First-principles data

V6CN5 (Amm2, orthorhombic) | PBEsol (remark: without LO-TO splitting) | highest zone-center phonon 756 cm⁻¹
YAgK2I6 (R3, rhombohedral) | r²SCAN (remark: without LO-TO splitting) | highest zone-center phonon 153 cm⁻¹
ScLuRb2S4 (P-3m1, trigonal) | r²SCAN (remark: without LO-TO splitting) | highest zone-center phonon 344 cm⁻¹
SnSi6C (Pm), -2.25% biaxial strain in the (100) plane, other dimensions held | r²SCAN (remark: without LO-TO splitting) | highest zone-center phonon 762 cm⁻¹